Simulation summary

rev-vdW-DF2 run on Ge(110) covered with hydrogen except at the reacting site, band of the antisymmetric deformation of GeH3 bonded to Ge (2 modes per cell) at the reacting site before the step GeH3* → GeH* + H2(g) (at two bonded surface atoms (Ge-GeH3 and Ge-H)), cell area 1.4 nm² finished: intensity-weighted mean harmonic frequency = 841 1/cm
r2SCAN+rVV10 run on (2×1)-reconstructed Si(100) surface with each dimer capped by one OH and one H and all OH on the same side of the row, band of the Si-O stretch of OH bonded to Hf and Si (one mode per cell) at the reacting site after the step O-H* + HfCl4 → O-HfCl3* + HCl, cell area 1.2 nm² (remark: the product may have lower forms) finished: harmonic normal-mode frequency = 721 1/cm, harmonic wavenumber ν̃ of the deuterated analogue (D instead of H) = 709 1/cm
RPBE at r2SCAN's lattice run on β-Si₃N₄, O interstitial adjacent to the O interstitial, charge -2, C1 symmetry, local vibrational mode: the only one found about its light atoms, an asymmetric N-N-Si stretch (remark: the defect has a further local mode, which wasn't calculated; may lie within the host's longitudinal optical band) finished: mode frequency (harmonic) = 1143 1/cm
DFT (PBEsol) run on α-cristobalite SiO₂(101) with a single-silanol density of 4.9 nm⁻², band of the Si-O stretch of O bonded to Hf and Si (mixed with the Hf-O stretch of O bonded to Hf and Si; one mode per cell) at the reacting site before the step O-HfCl3* + NH3 → O-HfCl2(NH2)* + HCl (earlier: HfCl4 binds at O-H and loses Cl as HCl), cell area 1.6 nm² (remark: such values missed their lab check in r2SCAN+rVV10) finished: harmonic normal-mode frequency = 1008 1/cm
rev-vdW-DF2 run on GaN(0001), with OH on three in four of the top Ga atoms and H2O on the rest, band of the O-H stretch of hydrogen-bonded OH2 bonded to Ga (the highest in wavenumber of 5 such; one mode per cell), 1.0 nm² cell (remark: the slab has an unscreened polarization field) finished: harmonic normal-mode frequency = 3128 1/cm
r2SCAN+rVV10 run on hydroxylated (001) surface of monoclinic HfO₂ with 7.6 bridging OH groups per nm², band of the O-H stretch of hydrogen-bonded OH bonded to two Hf (the lower in wavenumber of 2 such; one mode per cell) at the reacting site after the step O-H* + HfCl4 → O-HfCl3* + HCl, cell area 1.1 nm² (remark: such values missed their lab check in r2SCAN+rVV10; the product may have lower forms) finished: harmonic normal-mode frequency = 3050 1/cm, harmonic wavenumber ν̃ of the deuterated analogue (D instead of H) = 2224 1/cm
HSE06 at r2SCAN's lattice run on corundum (Al₂O₃), N dopant on an O site, charge -1, C2 symmetry, local vibrational mode: the only one (remark: its lab check passed, but had no case like this) finished: mode frequency (harmonic) = 948 1/cm
PBEsol at r2SCAN's lattice run on 4H-SiC (P63mc), B on Si's site next to F on C's site, 4H polytype, charge +2, Cs symmetry, local vibrational mode: the 2nd highest of 2, mostly of atoms other than the defect's B and F, in a phonon gap (remark: its lab check passed, but had no case like this) finished: mode frequency (harmonic) = 679 1/cm
ωB97X-D3(BJ) run on gaseous CaCl2, name: calcium dichloride finished: ω_harm (mode 1 of 4, numbered by increasing wavenumber) = 24 1/cm, ω_harm (mode 2 of 4, numbered by increasing wavenumber) = 34 1/cm, ω_harm (mode 3 of 4, numbered by increasing wavenumber) = 290 1/cm, ω_harm (mode 4 of 4, numbered by increasing wavenumber) = 440 1/cm